MACE-MPA-0+D3(BJ) (machine-learned potential) gives PbZnLa2O6 [P4/mmm, no. 123] a formation energy of -2.22 eV/atom. MACE-MPA-0 (machine-learned potential) gives InAlSc8N10 [P-1, no. 2] a formation energy of -1.63 eV/atom. rSCAN gives GaIn3N4 [P-43m, no. 215] (remark: doubtful: it includes the strain energy of another functional's geometry) a formation energy of -0.18 eV/atom. PET-OMAD-S (machine-learned potential) gives Au4PbSiP4 [Amm2] a formation energy of -0.02 eV/atom. GGA-PBE predicts that Na2O [P63/mmc, no. 194] has a formation energy of -1.05 eV/atom. Measurements on Na2O (Fm-3m) find a formation enthalpy of -414.22 kJ/mol (298.15 K). PET-OMAD-S (machine-learned potential) gives In7As6Sb [I-4m2, no. 119] a formation energy of -0.17 eV/atom. r²SCAN predicts that Al2AgNi [R3m, no. 160] (remark: doubtful: it includes the strain energy of another functional's geometry) has a formation energy of -0.05 eV/atom. LDA predicts that Pb4Zr4C5Ge3 [P3m1, no. 156] (remark: doubtful: it includes the strain energy of another functional's geometry) has a formation energy of 0.65 eV/atom. MACE-MPA-0+D3(BJ) (machine-learned potential) predicts that Sc4ZnCdO8 [F-43m, no. 216] has a formation energy of -3.07 eV/atom. PBE+D3(BJ) gives PVC2 [P63mc, no. 186] a formation energy of 0.29 eV/atom. PBE+U gives Mn3Ba5O10 [I4/mmm, no. 139] a formation energy of -2.50 eV/atom. GGA-PBEsol predicts that Hg5S4Se [Cm] (remark: doubtful) has a formation energy of -0.18 eV/atom.